Computed values

At the rev-vdW-DF2 level, an ordered monolayer of the thiol C11H24S (R-SH → RS* + ½ H2, R = undecyl) on clean Cu(100) (Γ = 4.51 molecules nm⁻², 2/cell) (remark: not checked against measurements; without the metal adatoms that real thiolates bind) shows a grafting energy per molecule from the vapour onto the ungrafted surface (favourable when negative) of -2.27 eV and a monolayer formation energy per unit area from the uncoated surface and the gas (negative if favourable) of -10.2 eV/nm².

According to r2SCAN+rVV10 on rev-vdW-DF2 geometries, an ordered monolayer of the sulfonic acid C6H6O3S (R-SO3H → RSO3* + H*, R = phenyl, H* on a surface anion) on bare monoclinic HfO2(-111) (4.58 molecules per nm², 2 per cell) (remark: not checked against measurements) has a grafting energy per molecule from the vapour onto the ungrafted surface (favourable when negative) of -2.88 eV.

At the optB88-vdW on rev-vdW-DF2 geometries level, an ordered monolayer of the thiol C12H26S (R-SH → RS* + ½ H2, R = dodecyl) on clean Ru(0001) (Γ = 4.54 molecules nm⁻², 2/cell) (remark: not checked against measurements) shows a grafting energy per molecule from the vapour onto the ungrafted surface (favourable when negative) of -3.43 eV.